alpha-Al2O3 (space group R-3c), Ge on Al's site next to a vacancy of O, charge 0, spin 1/2, about C1 symmetry, nucleus: O with 3 Al at 1.81 to 1.92 Å, 2.31 Å from the atom with the most spin by r2SCAN on HSE06 geometries (remark: in a test radical the isotropic part was over 25% off the all-electron value) => a_iso(¹⁷O) -35.8 MHz, ¹⁷O dipolar hyperfine coupling T (A∥ = a_iso + 2T) -6.49 MHz
quartz (SiO2) (space group P3_221), B_Si–C_O complex, charge 0, spin 1/2, about C1 symmetry, nucleus: O with 2 Si at 1.61 to 1.63 Å, 2.93 Å from the atom with the most spin by DD-PBE0 on HSE06 geometries => a_iso(¹⁷O) -9.62 MHz, ¹⁷O dipolar hyperfine coupling T (A∥ = a_iso + 2T) -1.59 MHz, ¹⁷O NQCC -5.79 MHz, net spin within the atom's Voronoi cell 0.011 electrons
HfO2 (space group Pca21), vacancy of Hf, charge -3, spin 1/2, about C1 symmetry, nucleus: O with 2 Hf at 2.11 to 2.12 Å and 1 O at 2.20 Å, with the most spin by r2SCAN on HSE06 geometries (remark: this charge is never the stable one; the electron may be partly the host's own; in a test radical the isotropic part was over 25% off the all-electron value) => a_iso(¹⁷O) -92.8 MHz, ¹⁷O dipolar hyperfine coupling T (A∥ = a_iso + 2T) -118 MHz
hafnon (HfSiO4), P_Si, charge -2, spin 1/2, about C1 symmetry, nucleus: O with 2 Hf at 1.93 to 2.01 Å, 2.62 Å from the atom with the most spin by DD-PBE0 on HSE06 geometries (remark: this charge is never the stable one) => a_iso(¹⁷O) -31.5 MHz, ¹⁷O dipolar hyperfine coupling T (A∥ = a_iso + 2T) -3.11 MHz, ¹⁷O NQCC 1.38 MHz, net spin within the atom's Voronoi cell 0.033 electrons
InGaZnO4 (space group P2/m), Hf on In's site next to interstitial O, Ga and Zn ordered in rows, charge +2, spin 1/2, on the In site with 6 O at a mean 2.19 Å, about Cs symmetry, nucleus: O with 1 Zn at 2.03 Å, 1 Hf at 2.17 Å and 2 In at 2.17 to 2.19 Å, 2.67 Å from the atom with the most spin, mean of 2 alike by DD-PBE0 on HSE06 geometries => a_iso(¹⁷O) -4.16 MHz, ¹⁷O dipolar hyperfine coupling T (A∥ = a_iso + 2T) -2.97 MHz, net spin within the atom's Voronoi cell 0.015 electrons
ZrHfO4 (space group Pc), La_Zr, polar orthorhombic phase, Hf and Zr in alternate (001) planes, charge +2, spin 3/2, about C1 symmetry, nucleus: O with 1 O at 2.09 Å, 2 Zr at 2.20 to 2.27 Å and 2 Hf at 2.21 to 2.32 Å, 6.37 Å from the atom with the most spin by r2SCAN on HSE06 geometries (remark: a lower, rearranged state exists; the ground state is unsure; the defect's images may have set the spin's place; in a test radical the isotropic part was over 25% off the all-electron value) => a_iso(¹⁷O) -27.7 MHz, ¹⁷O dipolar hyperfine coupling T (A∥ = a_iso + 2T) -20.5 MHz
monoclinic ZrO2 (space group P21/c), Sb on Zr's site, charge 0, spin 1/2, about C1 symmetry, nucleus: O with 3 Zr at 2.15 to 2.23 Å and 1 Sb at 2.30 Å, 2.3 Å from the atom with the most spin by PBEsol on HSE06 geometries (remark: this charge is never the stable one) => a_iso(¹⁷O) -73.0 MHz, ¹⁷O dipolar hyperfine coupling T (A∥ = a_iso + 2T) -17.3 MHz, ¹⁷O NQCC -2.17 MHz, net spin within the atom's Voronoi cell 0.121 electrons
beta-Ga2O3 (space group C2/m), N_i, charge +1, spin 1, about Cs symmetry, nucleus: O with 3 Ga at 1.84 to 1.94 Å, 3.4 Å from the atom with the most spin, mean of 2 alike by r2SCAN on HSE06 geometries (remark: in a test radical the isotropic part was over 25% off the all-electron value) => a_iso(¹⁷O) -4.87 MHz, ¹⁷O dipolar hyperfine coupling T (A∥ = a_iso + 2T) -1.74 MHz
quartz-type GeO2, V_O, charge +1, spin 1/2, about C1 symmetry, nucleus: O with 2 Ge at 1.74 to 1.77 Å, 1.77 Å from the atom with the most spin, the higher in isotropic coupling's size of 2 such by HSE06 (remark: this charge is never the stable one) => a_iso(¹⁷O) -106 MHz, ¹⁷O dipolar hyperfine coupling T (A∥ = a_iso + 2T) -12.3 MHz, ¹⁷O NQCC -7.98 MHz, EFG asymmetry (Vxx − Vyy)/Vzz 0.46, net spin within the atom's Voronoi cell 0.082 electrons, s-orbital spin population in the atom's PAW sphere 0.012 electrons
bixbyite In2O3, F_i, charge 0, spin 1/2, about C1 symmetry, nucleus: O with 3 In at 2.11 to 2.27 Å and 1 F at 2.26 Å, with the most spin by DD-PBE0 on HSE06 geometries => a_iso(¹⁷O) -49.5 MHz, ¹⁷O dipolar hyperfine coupling T (A∥ = a_iso + 2T) -129 MHz, ¹⁷O NQCC -13.2 MHz, net spin within the atom's Voronoi cell 0.853 electrons